A Mn_S (q = 0) center in BaMnS2O8 (space group P321) (36-atom cell) was studied in DFT-r2SCAN, where its cell spin magnetic moment equals 16 Bohr magnetons and its largest local spin magnetic moment μ_spin equals 4.112 Bohr magnetons. Within DFT-HSE06, a Ni_Zn center in ZrTiZn4 (space group F-43m) (1 in 16) (remark: doubtful) is found to have a cell spin magnetic moment of 11.53 Bohr magnetons.